DFT results

MGGAC gives Pb2GeBr6 in R-3m, rhombohedral (remark: doubtful) an orientationally averaged effective hole mass (harmonic average) of 1.994 m₀.
MACE-MPA-0 (machine-learned potential) predicts that Y4SnPTe2 in Imma (C2/m order with 46% unlike pairs) has a volume of 28.0 Å³/atom.
HSE06 predicts that PbInSb in P6_3mc, hexagonal has a density of states within about 0.2 eV of the Fermi energy of 0.276 states/eV per atom.
PBEsol predicts that Au2AgK2FrAs2 in C2/m, monoclinic has an Im(ñ) at 193 nm of 1.194.